Compound; Space group; System; Theory; Remark; Result
tetragonal NbAu4Ag; P4/mmm; neutral V_Ag center, 24-atom cell, from the pure elements; optB88-vdW; doubtful: it includes the strain energy of another functional's geometry; ΔE_f 0.78 eV
Mg2Pt3Al; Cmmm; (010) surface, 6.2 Å film; DFT (PBEsol); -; surface formation energy 1.76 J m⁻²
GaAl3As2Sb2; Pm; -; GW (G₀W₀@PBE); -; calculated band gap 1.29 eV
TiPt4; Imma; (100) surface, 7.9 Å film; HISS; -; work function Φ 4.88 eV
monoclinic Au4Ag7Sb; C2/m; neutral V_Ag center (site 3 of 4), 36-atom cell, from the pure elements; MACE-MPA-0 (machine-learned potential); -; ΔE_f 0.23 eV
rhombohedral K3ScCl6; R-3; Ti_Sc center, 1 in 4; r2SCANh; doubtful; calculated largest energy gap near the Fermi level 2.297 eV
monoclinic Ga5P4Sb; Cm; (010) face, 5.9 Å film; HSE06 hybrid DFT; -; "average nearest-neighbor distance 2.373 Å; film thickness (nucleus to nucleus) 4.855 Å; shortest nearest-neighbor distance 2.318 Å"
Cd4Zn6TeS3Se6; Pm; -; DFT (PBEsol); -; electron band mass 0.09 mₑ